Computed values

Crystal & Symmetry & Case & Method & ΔE_sub [eV] \\
\hline
titanium molybdenum carbide TiMoC & P3m1, #156 & nitrogen atom occupying a carbon lattice site (N_{C}), 1 out of 9 & PET-MAD-S 1.6 (machine-learned potential) & -1.19 \\